Formula & Space group & Case & Method & Atomic volume [A^3/atom] \\
\hline
CuAu-type InGaP2 & - & under biaxial strain of +1.2% in the (001) plane & CHGNet 0.3.0 (machine-learned potential) & 23 \\
barium aluminum tin phosphide Ba2AlSnP & P21/m & - & GGA-PBEsol & 34 \\
Ta3NbO10 & Cm & +1.6% biaxial strain in the (001) plane & HSE06 & 14 \\
Ru-Pd-Al-Sn compound Ru3Pd3Al5Sn & Cmm2 & - & PET-OMAD-S (machine-learned potential) & 14 \\
bismuth gallium nitride BiGaN2 & P3m1 & pressurized to 3 GPa & r²SCAN & 15 \\
Ta-Pb compound TaPb2 & Fddd & - & GGA-PBEsol & 24 \\
Mg-V-Co compound Mg3VCo4 & R-3m & - & SevenNet-0 (machine-learned potential) & 13 \\
HfSe & Cmcm & - & GGA-PBEsol & 19 \\
Sc4PtNi2Al & R-3m & -1% biaxial strain in the (0001) plane & SG4 & 17 \\
Sc-Ta-Ga compound ScTa2Ga4 & I4/mmm & under biaxial strain of -1.5% in the (001) plane & r²SCAN & 17 \\
lanthanum yttrium oxide La2YO2 & I4/mmm & uniaxially strained by +3.6% along [100] & GGA-PBEsol & 28 \\
Ir-Ni compound IrNi7 & Fm-3m & - & optB88-vdW & 11 \\